Ga3Al4P4As3 (No. 160); optB88-vdW; calculated widest band gap in the vicinity of the Fermi level 1.235 eV; calculated electronic gap between occupied and empty levels 1.235 eV
ZnGeO3 (Pnma); LDA; calculated widest band gap in the vicinity of the Fermi level 2.053 eV; calculated electronic gap between occupied and empty levels 2.053 eV
Ga9TeSe5S3 (No. 143), large pair separation; GW (G0W0@r²SCAN); calculated widest band gap in the vicinity of the Fermi level 2.026 eV; calculated electronic gap between occupied and empty levels 2.026 eV
LuCuO2 (No. 166); HSE06; calculated widest band gap in the vicinity of the Fermi level 3.918 eV; calculated electronic gap between occupied and empty levels 3.918 eV